| Crystal | Space group | Method | Result |
|---|---|---|---|
| GaPt3Si2 | P21/m | r²SCAN | mean Bader basin volume (Pt) 20.0 Å³; mean Bader basin volume (Ga) 12.0 Å³; mean Bader basin volume (Si) 10.0 Å³ |
| CdTa(BF4)F6 | P21/c | r²SCAN | mean Bader basin volume (Cd) 13.2 Å³; mean Bader basin volume (Ta) 8.7 Å³; mean Bader basin volume (B) 1.0 Å³; mean Bader basin volume (F) 14.3 Å³ |
| Co3TaZn2 | Cmmm | r²SCAN | mean Bader basin volume (Ta) 13.3 Å³; mean Bader basin volume (Co) 12.8 Å³; mean Bader basin volume (Zn) 11.8 Å³ |
| AuS3SnY | Pnma | r²SCAN | mean Bader basin volume (Y) 14.6 Å³; mean Bader basin volume (Au) 26.0 Å³; mean Bader basin volume (Sn) 22.1 Å³; mean Bader basin volume (S) 28.1 Å³ |
| HfCuAs2 | P4/nmm | r²SCAN | mean Bader basin volume (Hf) 13.8 Å³; mean Bader basin volume (Cu) 12.5 Å³; mean Bader basin volume (As) 20.2 Å³ |
| Mg4Ni3Sn8 | P-4m2 | r²SCAN | mean Bader basin volume (Mg) 6.7 Å³; mean Bader basin volume (Ni) 18.1 Å³; mean Bader basin volume (Sn) 30.2 Å³ |
| Mn3FeSe6 | R3 | r²SCAN | mean Bader basin volume (Mn) 11.2 Å³; mean Bader basin volume (Fe) 11.2 Å³; mean Bader basin volume (Se) 26.9 Å³ |
| C6H4Cl3N | P21 | r²SCAN+rVV10 | mean Bader basin volume (C) 9.3 Å³; mean Bader basin volume (H) 4.9 Å³; mean Bader basin volume (N) 15.7 Å³; mean Bader basin volume (Cl) 28.8 Å³ |
| AuIrSr3 | C2/m | r²SCAN | mean Bader basin volume (Sr) 26.8 Å³; mean Bader basin volume (Ir) 37.2 Å³; mean Bader basin volume (Au) 49.2 Å³ |
| AgAs2F12 | P-1 | r²SCAN+rVV10 | mean Bader basin volume (Ag) 14.9 Å³; mean Bader basin volume (As) 5.1 Å³; mean Bader basin volume (F) 13.6 Å³ |
| GaISe | Pca21 | r²SCAN+rVV10 | mean Bader basin volume (Ga) 14.7 Å³; mean Bader basin volume (Se) 32.2 Å³; mean Bader basin volume (I) 48.8 Å³ |
| Ni12Ti3V | P4/mmm | r²SCAN | mean Bader basin volume (Ti) 8.8 Å³; mean Bader basin volume (V) 9.4 Å³; mean Bader basin volume (Ni) 12.1 Å³ |
| CuHfNiZn | F-43m | r²SCAN | mean Bader basin volume (Hf) 13.2 Å³; mean Bader basin volume (Ni) 15.1 Å³; mean Bader basin volume (Cu) 14.3 Å³; mean Bader basin volume (Zn) 13.3 Å³ |
| CeTiGe | P4/nmm | r²SCAN | mean Bader basin volume (Ce) 25.1 Å³; mean Bader basin volume (Ti) 14.1 Å³; mean Bader basin volume (Ge) 29.0 Å³ |
| BrCl2CrK | P4/mmm | r²SCAN+U+rVV10 | mean Bader basin volume (K) 22.3 Å³; mean Bader basin volume (Cr) 11.1 Å³; mean Bader basin volume (Br) 34.6 Å³; mean Bader basin volume (Cl) 29.3 Å³ |
| RbAg5Se3 | P4/nbm | r²SCAN | mean Bader basin volume (Rb) 27.9 Å³; mean Bader basin volume (Ag) 18.8 Å³; mean Bader basin volume (Se) 28.1 Å³ |
| Cl6Co2Cu | C2/c | r²SCAN+U+rVV10 | mean Bader basin volume (Cu) 12.3 Å³; mean Bader basin volume (Co) 12.6 Å³; mean Bader basin volume (Cl) 29.1 Å³ |
| ScHf2Zn | I4/mmm | r²SCAN | mean Bader basin volume (Sc) 12.1 Å³; mean Bader basin volume (Hf) 23.7 Å³; mean Bader basin volume (Zn) 22.2 Å³ |
| Br5LaSn | P21/m | r²SCAN+rVV10 | mean Bader basin volume (La) 21.4 Å³; mean Bader basin volume (Sn) 24.0 Å³; mean Bader basin volume (Br) 36.6 Å³ |
| In3Pd4Sc2 | P-3m1 | r²SCAN | mean Bader basin volume (Sc) 10.9 Å³; mean Bader basin volume (Pd) 20.8 Å³; mean Bader basin volume (In) 19.2 Å³ |
| FeK4Se4 | P42/nmc | r²SCAN+rVV10 | mean Bader basin volume (K) 22.7 Å³; mean Bader basin volume (Fe) 12.2 Å³; mean Bader basin volume (Se) 44.9 Å³ |
| Mo2Ta3Ti | P4/mmm | r²SCAN | mean Bader basin volume (Ti) 11.9 Å³; mean Bader basin volume (Ta) 18.0 Å³; mean Bader basin volume (Mo) 18.0 Å³ |
| Ca3N6Pu2Sr | C2/m | r²SCAN | mean Bader basin volume (Sr) 16.4 Å³; mean Bader basin volume (Ca) 12.8 Å³; mean Bader basin volume (Pu) 16.3 Å³; mean Bader basin volume (N) 16.4 Å³ |
| Co4CuGaS8 | F-43m | r²SCAN | mean Bader basin volume (Cu) 13.9 Å³; mean Bader basin volume (Co) 9.1 Å³; mean Bader basin volume (Ga) 12.8 Å³; mean Bader basin volume (S) 19.2 Å³ |
| Br8Co2Fr3 | R-3m | r²SCAN+U+rVV10 | mean Bader basin volume (Fr) 42.9 Å³; mean Bader basin volume (Co) 13.6 Å³; mean Bader basin volume (Br) 40.6 Å³ |
| AlGaV3 | C2/m | r²SCAN | mean Bader basin volume (V) 13.3 Å³; mean Bader basin volume (Ga) 17.5 Å³; mean Bader basin volume (Al) 14.5 Å³ |
| calcium pyrotantalate | Cmc21 | r²SCAN | mean Bader basin volume (Ca) 12.3 Å³; mean Bader basin volume (Ta) 9.0 Å³; mean Bader basin volume (O) 14.5 Å³ |
| AgCuPSe4 | I-4 | r²SCAN+rVV10 | mean Bader basin volume (Ag) 21.6 Å³; mean Bader basin volume (Cu) 14.5 Å³; mean Bader basin volume (P) 15.1 Å³; mean Bader basin volume (Se) 29.7 Å³ |
| ScSrTe4Y | P2/m | r²SCAN+rVV10 | mean Bader basin volume (Sr) 20.4 Å³; mean Bader basin volume (Y) 16.2 Å³; mean Bader basin volume (Sc) 12.0 Å³; mean Bader basin volume (Te) 47.5 Å³ |
| H3NiYb | Pm-3m | r²SCAN | mean Bader basin volume (Yb) 14.4 Å³; mean Bader basin volume (Ni) 12.1 Å³; mean Bader basin volume (H) 5.3 Å³ |
| LiTl2CuS2 | Ibam | r²SCAN+rVV10 | mean Bader basin volume (Li) 3.2 Å³; mean Bader basin volume (Tl) 28.9 Å³; mean Bader basin volume (Cu) 12.7 Å³; mean Bader basin volume (S) 25.5 Å³ |
| Ga2LaRh | P21/m | r²SCAN | mean Bader basin volume (La) 22.1 Å³; mean Bader basin volume (Rh) 21.1 Å³; mean Bader basin volume (Ga) 18.5 Å³ |